First-principles data

The reaction C2H4(g) → C2H4* (addition to dangling bonds; one C atom bonds to the bare site) at a bare C atom on diamond (110) face with all other surface sites capped by H atoms (a neighbouring C bears H, 1.07 nm² cell) was studied in r²SCAN+rVV10, where its length of the new C-C bond in the product equals 1.62 Å.